1. vacant O site with 2 additional H near the a-SiO2/a-InGaZnO4 interface (model #2), 5.7 Å into the a-SiO2 from interface 2: HISS (remark: one site in one model; the passivant doesn't stay bonded at the defect; includes a wider rearrangement of the stack; an unsure charge correction; the same calculation in HSE06 missed its lab check) transition level above valence band of amorphous InGaZnO4 (+4/0) 2.68 eV